First-principles data

When the reaction Si-N + HCl → Si-Cl + H-N of one molecule with one Si-N bond in a-SiOCN (11 at.% H, Si40O40N18C10H14 supercell) (at one 1.72 Å bond picked as typical, with the attacked Si bonded to 2 O and 2 N, and the leaving N to 3 Si at angles of 122° and 127° to the bond, with the molecule beside it, before it reacts) is calculated with r2SCAN+rVV10 (remark: the glass is a bond-switching model), the Bader charge of the attacked Si is 3.18 e, the Bader charge of the leaving N is -2.30 e, the Bader charge of the molecule's Cl is -0.42 e and the Bader charge of the transferred H is 0.40 e. We ran r2SCAN+rVV10 on the reaction Si-H + NH3 → Si-NH2 + H2 of one molecule with one Si-H bond in non-crystalline SiCN hydrogenated to 39 at.% H (cell formula Si36N22C28H54) (at one 1.5 Å bond picked for a low transition state, with the attacked Si bonded to 2 H, 1 N and 1 C, and the leaving H to 1 Si, at the transition state) (remark: the glass is a bond-switching model; the highest of 2 saddles) and found that its Bader charge of the attacked Si is 2.83 e, its Bader charge of the leaving H is -0.61 e, its Bader charge of the molecule's N is -1.43 e and its Bader charge of the transferred H is 0.48 e. When the reaction Si-C + H2O → Si-OH + H-C of one molecule with one Si-C bond in non-crystalline SiCN hydrogenated to 21 at.% H (cell formula Si46N32C26H28) (at one 2.08 Å bond picked as typical, with the attacked Si bonded to 1 H, 1 N and 2 C, and the leaving C to 1 H and 3 Si at angles of 93°, 120° and 138° to the bond, in the product) is calculated with r2SCAN+rVV10 (remark: the glass is a bond-switching model; other bonds change too), the Bader charge of the attacked Si is 2.93 e, the Bader charge of the leaving C is -1.46 e, the Bader charge of the molecule's O is -1.50 e and the Bader charge of the transferred H is -0.02 e. When the reaction Si-O + HF → Si-F + H-O of one molecule with one Si-O bond in amorphous phase of SiO2 (once the molecule has reacted with one 1.63 Å bond between the attacked Si (bonded to 4 O) and the leaving O (bonded to 2 Si, bond angle 125°), selected for its low transition state) is calculated with r2SCAN+rVV10 (remark: a learned potential made the glass), the Bader charge of the attacked Si is 3.26 e, the Bader charge of the leaving O is -1.47 e, the Bader charge of the molecule's F is -0.84 e and the Bader charge of the transferred H is 0.68 e. We ran r2SCAN+rVV10 on the reaction Si-N + HF → Si-F + H-N of one molecule with one Si-N bond in amorphous phase of Si2N2O (in the pre-reactive complex formed at one typical 1.75 Å bond, where the Si to be attacked has 4 N neighbours in the host and the leaving N binds 3 Si at 109° and 121° to that bond) (remark: a learned potential made the glass) and found that its Bader charge of the attacked Si is 3.07 e, its Bader charge of the leaving N is -2.27 e, its Bader charge of the molecule's F is -0.81 e and its Bader charge of the transferred H is 0.76 e. When the reaction Si-CH3 + HCl → Si-Cl + CH4 of one molecule with one Si-CH3 bond in porous organosilica glass (SiCOH) with Me/Si = 2/3 (simulation cell: Si27C18O45H54) (at one 1.84 Å bond picked for a low product, with the attacked Si bonded to 3 O and 1 C, and the leaving C to 3 H and 1 Si at angles of 110°, 111° and 111° to the bond, before the molecule comes) is calculated with r2SCAN+rVV10 (remark: the glass is a bond-switching model), the Bader charge of the attacked Si is 3.16 e and the Bader charge of the leaving C is -0.74 e. When the reaction Si-O + HF → Si-F + H-O of one molecule with one Si-O bond in amorphous SiO2 (OH/Si = 1/6, modeled as Si36O75H6) (one 1.62 Å bond taken as typical, in a 131° Si–O–Si linkage with 4 O on the attacked Si and 2 Si on the leaving-group O, once the product has formed) is calculated with r2SCAN+rVV10 (remark: the glass is a bond-switching model; the attacked bond doesn't fully break), the Bader charge of the attacked Si is 3.28 e, the Bader charge of the leaving O is -1.53 e, the Bader charge of the molecule's F is -0.86 e and the Bader charge of the transferred H is 0.69 e. We ran r2SCAN+rVV10 on the reaction Si-CH3 + HF → Si-F + CH4 of one molecule with one Si-CH3 bond in amorphous Si40C44H60 (SiC:H, [H] = 42 at.%) (at one 1.88 Å bond picked for a low transition state, with the attacked Si bonded to 2 C and 2 Si, and the leaving C to 3 H and 1 Si at angles of 108°, 109° and 114° to the bond, at the transition state) (remark: the glass is a bond-switching model) and found that its Bader charge of the attacked Si is 1.07 e, its Bader charge of the leaving C is -0.59 e, its Bader charge of the molecule's F is -0.78 e and its Bader charge of the transferred H is 0.41 e. When the reaction Si-CH3 + HF → Si-F + CH4 of one molecule with one Si-CH3 bond in organosilicate glass (SiCOH) with CH3/Si = 1 (Si22C22O33H66 model) (product geometry, one site chosen for a low TS energy (before reaction: bond length 1.86 Å, Si under attack bound to 2 O and 2 C, departing C bound to 3 H and 1 Si at 110°, 111° and 112° from the bond)) is calculated with r2SCAN+rVV10 (remark: the glass is a bond-switching model), the Bader charge of the attacked Si is 3.16 e and the Bader charge of the molecule's F is -0.86 e. When the reaction Si-O + NH3 → Si-NH2 + H-O of one molecule with one Si-O bond in amorphous fluorinated silicon oxide (SiOF) with 7 at.% fluorine (simulation cell Si36F8O68) (before the reactant molecule is introduced, at a 1.62 Å bond chosen as representative, target Si bound to 4 O, leaving-group O shared by 2 Si with a bridging angle of 141°) is calculated with r2SCAN+rVV10 (remark: the glass is a bond-switching model), the Bader charge of the attacked Si is 3.27 e and the Bader charge of the leaving O is -1.62 e.